Simulation summary

Compound & Symmetry & Method & Result \\
\hline
ZnS2O6F2 & P-3 & r2SCAN+rVV10 & principal component of the electric field gradient at the fluorine site 24.6 ×10²¹ V/m²; asymmetry parameter η of the F EFG tensor 0.00 \\
neodymium nickel silicide NdNi₂Si₂ & I4/mmm & r²SCAN & optical absorption per unit volume of a small spherical particle in water between 400 and 700 nm 20 μm²/μm³; optical absorption per unit volume of a small spherical particle in water between 700 and 1350 nm 8.5 μm²/μm³ \\